crystal, space group, case, theory, result
SiPb, "F-43m, no. 216", -, DFT (PBE), mean density of states in a window of roughly ±0.2 eV centred on EF 0.092 states/eV per atom
β-brass (CuZn), -, -, WC, mean density of states in a window of roughly ±0.2 eV centred on EF 0.254 states/eV per atom; average vF 13.38 10⁵ m/s
Ga2Al2NSb3, "Pm, no. 6", -, DFT (PBE), mean density of states in a window of roughly ±0.2 eV centred on EF 0.208 states/eV per atom
ordered Li3Cd0.5Zn0.5, "R-3m, no. 166", -, TPSS, mean density of states in a window of roughly ±0.2 eV centred on EF 0.455 states/eV per atom
IrCoCu2Al4, "Cmm2, no. 35", +1.5% strain applied along the [010] axis, DFT (r2SCAN), mean density of states in a window of roughly ±0.2 eV centred on EF 0.082 states/eV per atom
W7Mo, P-4m2, -0.8% uniaxial strain along [001], DFT (PBEsol), mean density of states in a window of roughly ±0.2 eV centred on EF 0.336 states/eV per atom
DyY, "P-6m2, no. 187", "uniaxial strain ∥ [0001]: +2.4%, transverse dimensions constant", DFT-LDA, "mean density of states in a window of roughly ±0.2 eV centred on EF 5.955 states/eV per atom; average vF 0.756 10⁵ m/s; spin polarization P close to the Fermi level -72.10 %; largest local spin magnetic moment μ_spin 4.599 Bohr magnetons; E_strained − E_unstrained 4.115 meV/atom; uniaxial stress (+ tensile, − compressive) 1.877 GPa"
W2CoB2, Immm, +0.5% uniaxial strain along [100], DFT (PBEsol), "mean density of states in a window of roughly ±0.2 eV centred on EF 0.478 states/eV per atom; E_strained − E_unstrained 0.316 meV/atom; uniaxial stress (+ tensile, − compressive) 2.191 GPa"